Simulation summary

As measured, SrB4O7 (Pmn21) has a density of 4.01 g/cm³ (orthorhombic, single crystal). Within r2SCAN meta-GGA, strontium tetraborate (SrB₄O₇) [Pmn2₁] is found to have a ρ of 4.01 g/cm^3, an energy relative to competing phases of -24 meV atom⁻¹ and a cohesive energy (E_coh) of 6.69 eV per atom. Within r2SCAN meta-GGA, Cu₇Zr₂ [C2/m] is found to have a shear modulus of elasticity of 52 GPa and a tensile modulus of 141 GPa.